Computed values

* beta-Si3N4 [P63/m], N on Si's site, charge -2, C1 symmetry, atom: the defect's N, with 2 N as neighbours: r2SCAN (remark: the defect has a further local mode, which wasn't calculated) bond angle N-N-N 117 degrees